Computed values

Rb2Cu2Cl5 in Ima2 by r2SCAN+U+rVV10 → average Bader charge of Rb 0.86 e, average Bader charge of Cu 0.82 e, average Bader charge of Cl -0.67 e
Sc<sub>5</sub>Mg<sub>6</sub>Zr in Cmmm by r2SCAN → average Bader charge of Sc 0.95 e, average Bader charge of Mg -0.17 e, average Bader charge of Zr -3.70 e
Sr<sub>2</sub>Ag<sub>4</sub>In<sub>5</sub> in Immm by r2SCAN → average Bader charge of Sr 1.35 e, average Bader charge of Ag -0.52 e, average Bader charge of In -0.13 e
Tl<sub>3</sub>GeF<sub>7</sub> in Cm by r2SCAN+rVV10 → average Bader charge of Tl 0.87 e, average Bader charge of Ge 2.79 e, average Bader charge of F -0.77 e
PmSCl in P2<sub>1</sub>/c by r2SCAN+rVV10 → average Bader charge of Pm 2.03 e, average Bader charge of S -1.26 e, average Bader charge of Cl -0.76 e
YMg<sub>2</sub>Au<sub>2</sub>Ga<sub>2</sub> in R-3m by r2SCAN → average Bader charge of Y 1.71 e, average Bader charge of Mg 1.54 e, average Bader charge of Au -2.21 e, average Bader charge of Ga -0.18 e
β-TlNO<sub>3</sub> by r2SCAN → average Bader charge of Tl 0.88 e, average Bader charge of N 0.89 e, average Bader charge of O -0.59 e
Ca<sub>2</sub>MgPt<sub>2</sub> in C2/c by r2SCAN → average Bader charge of Ca 1.36 e, average Bader charge of Mg 1.33 e, average Bader charge of Pt -2.03 e
KTP-type KVO(PO<sub>4</sub>) by r2SCAN+U → average Bader charge of K 0.89 e, average Bader charge of V 2.25 e, average Bader charge of P 3.88 e, average Bader charge of O -1.40 e
CeAuBr<sub>6</sub> in C2/m by r2SCAN+rVV10 → average Bader charge of Ce 2.02 e, average Bader charge of Au 0.45 e, average Bader charge of Br -0.41 e
CdRhNpO<sub>6</sub> in P-31c by r2SCAN → average Bader charge of Cd 1.44 e, average Bader charge of Rh 1.61 e, average Bader charge of Np 2.77 e, average Bader charge of O -0.97 e
Pt<sub>5</sub>PbSi in P4/mmm by r2SCAN → average Bader charge of Pt -0.52 e, average Bader charge of Pb 0.92 e, average Bader charge of Si 1.69 e
Ba<sub>2</sub>PtGa in R3m by r2SCAN+rVV10 → average Bader charge of Ba 0.85 e, average Bader charge of Pt -1.54 e, average Bader charge of Ga -0.17 e
MgPdGa<sub>4</sub> in Cmcm by r2SCAN → average Bader charge of Mg 1.59 e, average Bader charge of Pd -1.32 e, average Bader charge of Ga -0.07 e
Li<sub>3</sub>Y<sub>2</sub>NpSe<sub>6</sub> in C2/m by r2SCAN → average Bader charge of Li 0.91 e, average Bader charge of Y 1.96 e, average Bader charge of Np 1.79 e, average Bader charge of Se -1.41 e
BaGeRuO5 in C2/c by r2SCAN → average Bader charge of Ba 1.63 e, average Bader charge of Ge 2.43 e, average Bader charge of Ru 1.90 e, average Bader charge of O -1.19 e
ordered Mg<sub>0.5</sub>Zn<sub>0.5</sub>Se in Cm by r2SCAN+rVV10 → average Bader charge of Mg 1.65 e, average Bader charge of Zn 0.84 e, average Bader charge of Se -1.24 e
SrPtZn<sub>2</sub>Ge in Imm2 by r2SCAN → average Bader charge of Sr 1.41 e, average Bader charge of Pt -1.12 e, average Bader charge of Zn 0.03 e, average Bader charge of Ge -0.36 e
CaCoPt<sub>2</sub>Si<sub>2</sub> in Cmmm by r2SCAN → average Bader charge of Ca 1.44 e, average Bader charge of Co -0.42 e, average Bader charge of Pt -1.18 e, average Bader charge of Si 0.67 e
Ti2IrZn in Cmcm by r2SCAN → average Bader charge of Ti 1.36 e, average Bader charge of Ir -2.09 e, average Bader charge of Zn -0.63 e
MnPtCuZn in F-43m by r2SCAN → average Bader charge of Mn 0.83 e, average Bader charge of Pt -1.13 e, average Bader charge of Cu 0.01 e, average Bader charge of Zn 0.30 e
Ba<sub>2</sub>MnTiS<sub>6</sub> in R-3m by r2SCAN → average Bader charge of Ba 1.55 e, average Bader charge of Mn 1.35 e, average Bader charge of Ti 1.84 e, average Bader charge of S -1.05 e
In<sub>12</sub>Ga<sub>6</sub>Bi in P-1 by r2SCAN → average Bader charge of In 0.12 e, average Bader charge of Ga -0.18 e, average Bader charge of Bi -0.36 e
C<sub>5</sub>H<sub>7</sub>N<sub>3</sub>O<sub>2</sub>S in P2<sub>1</sub>/c by r2SCAN+rVV10 → average Bader charge of C 0.49 e, average Bader charge of H 0.10 e, average Bader charge of O -0.53 e, average Bader charge of N -0.75 e, average Bader charge of S 0.20 e